Simulation summary

perovskite SrTiO3 with 5 Ti replaced by Sn in a supercell of 8 formula units, one quasi-random realization, no residual stress; HSE06 on r2SCAN+rVV10 geometries (remark: not checked against measurements); energy measured from the phase-separated perovskites 0.375 SrTiO3 + 0.625 SrSnO3 35.6 meV per formula unit